{"formula": "CrMnTe2", "sg": "P4/mmm", "xc": "PET-OMat-S (machine-learned potential)", "E_f [eV per atom]": -0.05}
{"formula": "(11-20) NiFe surface", "sg": "P-6m2", "case": "8.6 Å film", "xc": "DFT-PBE", "remark": "doubtful", "spin polarization near the Fermi level [%]": -71.91}